Calculated properties

compound	symmetry	case	functional	remark	result
the gas-phase dissociative ionization e⁻ + Ti(C5Me5)H3 → Ti(C5Me5)H2⁺ + H + 2 e⁻	-	-	ωB97M-V//ωB97X-D3(BJ)	not checked against measurements	thermochemical threshold energy at 0 K 8.95 eV
polar orthorhombic (Pca21) Hf0.5Zr0.5O2 with Sc on 6.25% of the cation sites and Cl on 3.12% of the anion sites	-	stress-free, one quasi-random Hf15Zr15Sc2O62Cl2 cell, uniform polarization reversal through the tetragonal structure	r²SCAN	the same calculation in r2SCAN+rVV10 missed its lab check; the tetragonal structure is distorted; real films switch at far lower fields	intrinsic coercive field from the path's steepest slope (forward) 16.4 MV/cm; intrinsic coercive field from the path's steepest slope (backward) 12.7 MV/cm
α-cristobalite SiO₂(101) with 4.9 ≡Si–OH per nm² and 0.6 added HF per nm²	-	recoil ejection of SiF from the surface, kick along the outward normal to the group SiF as a whole, which has 3 Si-O bonds to the surface and whose Si lies 3.13 Å below the highest atom, 1.63 nm² cell at 0 K, one trajectory after a recoil of 27.94 eV	r2SCAN molecular dynamics	-	magnetic moment within the SiF's atomic spheres (at 52.11 fs) 0.01 μB; magnetic moment within the SiF's atomic spheres (at 64.11 fs) 0.04 μB; magnetic moment within the SiF's atomic spheres (at 79.04 fs) 0.04 μB; magnetic moment within the SiF's atomic spheres (at 93.93 fs) 0.16 μB; magnetic moment within the SiF's atomic spheres (at 111.93 fs) 0.21 μB
wet-etch step in which HF in water breaks the Ga-As bond of the GaAs cluster model Ga(OH)₂(H₂O)-AsH₂	-	1 further explicit water, etchant at 1 mol/L, a path on which the metal first binds the new group	PBE0-D3(BJ)/SMD//B3LYP-D4	this method missed its lab check; includes the metal's uptake of water; the metal may hold too few waters	Gibbs energy of the reactant complex relative to the separated reactants (25 °C) -9.5 kJ/mol; Gibbs energy of the first transition state relative to the separated reactants (Ga-F forms and 2 H transfers, 25 °C) 27.7 kJ/mol; Gibbs energy of the first intermediate relative to the separated reactants (with the bond whole and a new group other than water on the metal, 25 °C) -27.2 kJ/mol; Gibbs energy of the second transition state relative to the separated reactants (3 H transfers, 25 °C) 38.0 kJ/mol; Gibbs energy of the second intermediate relative to the separated reactants (with the bond whole and a new group other than water on the metal, 25 °C) 6.7 kJ/mol; Gibbs energy of the product complex relative to the separated reactants (25 °C) 0.4 kJ/mol
amorphous In-Ga-Zn-O (In:Ga:Zn = 1:4:1)	-	O atom (neighbours Ga at 1.84 Å (which has 4 O), Ga at 1.96 Å (5 O), In at 2.11 Å (5 O)), defect-free, quenched sample 3	LAK ΔSCF on r2SCAN geometries	not checked against measurements; a learned potential made the glass	core-level O 1s binding-energy shift (relative to its element's mean in the defect-free film) -0.36 eV
reaction MoO2(acac)2* → MoO2(CH3C(O)CHC(CH2)O)(acac)* + H* on Mo(321) precovered with 7.8 O per nm²	-	1.67 nm² cell, acac: acetylacetonate	optB88-vdW//rev-vdW-DF2	the same calculation in rev-vdW-DF2 missed its lab check on clean surfaces' barriers; the clean surface was searched harder than the layer; it binds differently on the clean surface	energy of the transition state less that on the clean surface, both relative to the gas 3.22 eV
beta-gallium sesquioxide	#12	Ca_Ga-Fe_Ga, in its lowest form at each charge	r²SCAN	the supercell may bias an open shell's anisotropy; not checked against measurements	slope of the formation energy with tensile biaxial strain in the (001) plane (charge -1, Fermi level at the valence band top) -249 meV/%; slope of the formation energy with tensile strain under uniaxial stress along [100] (charge -1, Fermi level at the valence band top) -60 meV/%
amorphous In-Ga-Zn-O (In:Ga:Zn = 1:1:4)	-	O atom (bonded to 4 Zn; 2.98 Å from the defect) at an O vacancy with one H 3.8 Å away (charge -1; as H on metal; the missing O was bonded to 1 In, 1 Ga and 2 Zn; the metals nearest to the vacant site are Zn at 1.6 Å, In at 1.6 Å, Zn at 2.1 Å, Zn at 2.4 Å and Ga at 2.9 Å)	r²SCAN	such values missed their lab check; a learned potential made the glass; it may ionize in a larger cell; metals trap two of the electrons, and in HSE06 such forms are almost never as stable as charge +1	quadrupole coupling C_Q of ¹⁷O -2.47 MHz; field-gradient asymmetry η 0.73
cyclo[CCHCHCHCHCH] adsorbed on Ru/Si-terminated CsCl-type RuSi(110) precovered with 14.4 Si per nm²	-	0.97 nm² cell	rev-vdW-DF2	the surface itself rearranges	net Bader charge on the adsorbate -0.68 e; work function change on adsorption -0.24 eV; highest harmonic wavenumber of the adsorbate 3098 cm-1
adsorbed magnesium cluster of 4 atoms on clean GaAs(110)	-	lowest form found, unreacted with the surface	r2SCAN+rVV10	this method missed its lab check; a larger cell may hold a lower, longer shape; the flat form isn't level	binding energy per atom against isolated adatoms (positive if bound) -0.02 eV; energy per atom relative to the bulk metal 0.21 eV; binding energy per atom against free atoms (positive if bound) 1.61 eV; energy to split into adsorbed clusters of 2 and 2 atoms 0.57 eV
ordered Mg₀.₅Zn₀.₅O	#26	point defect Nᵢ, an ordered alloy	r²SCAN	-	Bader charge of the N atom (defect charge +3) 0.40 e; Bader charge of the N atom (defect charge +1) -0.22 e; Bader charge of the N atom (defect charge 0) -0.57 e; Bader charge of the N atom (defect charge -1) -1.09 e
InGaZnO4	P2/m	Si on Ga's site next to a vacancy of Ga, with its cations ordered, net spin 1 μB at charge +1 and 0 μB at charge 0	r2SCAN + one-dimensional multiphonon theory with HSE06 coupling	one charge is never the lowest (negative U); the spin is unsure; such values missed their lab check badly, and real capture can be far faster	direct multiphonon capture cross-section at 300 K (hole capture at charge 0) 6e-15 cm²
Si₃N₄ on (111) silicon	-	N atom (bonded to 3 Si at 1.72 to 1.84 Å; 5.0 Å from the defect's centre; 2.9 Å into the amorphous Si3N4 from the other interface) at an N vacancy (charge +1; 4.2 Å into the amorphous Si3N4 from the interface) in a stack	r2SCAN ΔSCF on HSE06 geometries	atoms' shifts narrowly missed their lab check; one small model of the interface; atoms move off their sites	core-level N 1s binding-energy shift (relative to the mean line inside the amorphous Si3N4 without the defect) 1.34 eV
a free-standing (001) film of 6 cation layers cut from monoclinic (P21/c) HfO2	-	2×1 cell, bare, doped with 1 Ca for Hf and 1 O vacancy per 53 Å² cell, dopants in the second cation layer	r2SCAN+rVV10	not checked against measurements; includes a lasting rearrangement of the host; includes a move of the O vacancy to the surface	mean effective coordination number of Ca 5.7; mean bond length of Ca 2.339 Å; mean Bader charge of Ca 1.60 e; shortest distance from Ca to O vacancy 3.57 Å; mean change in the bond vectors far from the dopants 0.09 Å
an O vacancy near the interface of amorphous La2O3 on amorphous SiO2	-	4.1 Å into the amorphous La2O3 from interface 1, at a site bonded to 4 La, Fermi level at the VBM of amorphous La2O3, against O2 molecules	HISS	one site in one model; not checked against measurements	formation energy (charge +1) 1.69 eV
substitutionally Hf-doped MgZnO₂ (Pmc21, 6.25% of Mg sites, 1.3×10²¹ cm⁻³)	-	ordered alloy, periodic array of neutral dopants, at the undoped r2SCAN lattice, no spin-orbit coupling	TASK on r2SCAN geometries	not checked against measurements	band velocity relative to the undoped band's (corrected for the array's band folding, at the Fermi surface) 1; spectral weight kept by the unfolded band (at the Fermi surface) 87 %; share of the band on Hf (at the Fermi surface) 3.2 %; share of the band on the replaced atom before doping (at the Fermi surface) 0.4 %
zinc-blende gallium monophosphide	-	point defect Rh_Ga, in its lowest form at each charge	r²SCAN	the spin is unsure; not checked against measurements	transition level above valence band (+1/0) 0.42 eV; pressure coefficient of the transition level's height above the valence band (+1/0) -14 meV/GPa; pressure coefficient of the transition level's depth below the conduction band (+1/0) -5 meV/GPa
C dangling bond back-bonded to three Si atoms near the interface of SiO₂ on the polar (0001) and (000-1) faces of 4H-SiC	-	0.8 Å into the 4H-SiC from interface 2, the C face, (000-1), of 4H-SiC against SiO2, total charge 0, reaction: C-H → bare C + H on a nearby anion	HSE06 + transition-state theory with a kT/h prefactor	one path at one site in one model; this method missed its lab check	log10 of the zero-point-corrected forward rate per second (at 125 °C) -19.9; log10 of the zero-point-corrected forward rate per second (at 400 °C) -6.3
diamond cubic Si	Fd-3m	Bi on Si's site next to a vacancy of Si, charge 0, spin 1/2, about Cs symmetry, nucleus: Bi with 3 Si at 2.71 Å, part of the defect, 3.35 Å from the atom with the most spin	r2SCAN on HSE06 geometries	the ground state is unsure; may be spin-contaminated; the isotropic part lacks core polarization	isotropic ²⁰⁹Bi hyperfine coupling a 1842 MHz; axial ²⁰⁹Bi hyperfine coupling b (A∥ = a + 2b) 75.9 MHz
Si₂₈B₆P₄O₇₅ glass (a borophosphosilicate with Si, B and P in the atomic proportions 14:3:2)	-	reaction B-O + CH3OH → B-OCH3 + H-O of one molecule with one B-O bond, at one 1.38 Å bond picked for a low transition state, with the attacked B bonded to 3 O, and the leaving O to 1 B and 1 Si at an angle of 127° to the bond	r2SCAN on r2SCAN+rVV10 geometries	barely checked against measurements; the glass is a bond-switching model; probably about 0.2 eV too low, to judge by coupled cluster on molecules	transition-state energy (relative to the free gas and the empty glass) 0.67 eV; activation barrier (from the molecule's lowest state beside the bond) 0.98 eV
hydroxylated α-Al2O3(0001), with 15.3 bridging OH per nm²	-	band of the bend of OH bonded to two Al and Hf (the higher in wavenumber of 2 such; 2 modes per cell) at the reacting site before the step O-H* + O-Hf(OH)3* → (O)2Hf(OH)2* + H2O (earlier: HfCl4 binds at O-H and loses Cl as HCl, then H2O replaces the grafted group's Cl with OH, releasing HCl (three times)), 1.4 nm² cell	rev-vdW-DF2	not checked against measurements	infrared intensity (per cell, field normal to the surface) 68 km/mol
gaseous MnBr(CO)3	-	name: bromotricarbonylmanganese	binary-encounter-Bethe (BEB) theory on G0W0 levels//ωB97X-D3(BJ)	not checked against measurements	peak total electron-impact ionization cross section 16.1 Å²; electron energy at the peak of the ionization cross section 91 eV
a single Ti adatom on Rh(100)	-	-	GGA-PBEsol	the same calculation in r2SCAN+rVV10 missed its lab check on metal adatoms	adsorption energy from the free atom (negative if bound) -7.509 eV
amorphous In-Ga-Zn-O (In:Ga:Zn = 3:1:2)	-	O atom (bonded to 1 In, 1 Ga and 1 Zn; 3.45 Å from the defect) at an O vacancy holding one H (charge -1; as H on metal; the missing O was bonded to 1 In and 2 Zn; nearest metals Zn at 1.8 Å, Zn at 2.0 Å, In at 2.1 Å, In at 3.3 Å and Ga at 3.4 Å)	r²SCAN	such values missed their lab check; a learned potential made the glass; it may ionize in a larger cell; metals trap two of the electrons, and in HSE06 such forms are almost never as stable as charge +1	quadrupole coupling C_Q of ¹⁷O 4.41 MHz; field-gradient asymmetry η 0.84